Calculations on Mo on the Ga site (MoGa) in monoclinic gallium oxide (Ga(tetrahedral) site, defect charge +1, total spin moment 2 μ_B, carrier scattering neglected, n_d = 1e20 cm⁻³) with r²SCAN + T-matrix and Boltzmann transport (remark: this method missed its lab check on dopants that give free carriers; the defect's scattering is probably a little low; leaves out scattering by the defect's spin or reorientation) yield a mean phonon relaxation rate due to defect scattering at 1.5 THz of 93 ns⁻¹, a mean phonon relaxation rate due to defect scattering at 2 THz of 150 ns⁻¹, a mean phonon relaxation rate due to defect scattering at 3 THz of 70 ns⁻¹, a mean phonon relaxation rate due to defect scattering at 4 THz of 52 ns⁻¹ and a mean phonon relaxation rate due to defect scattering at 6 THz of 49 ns⁻¹.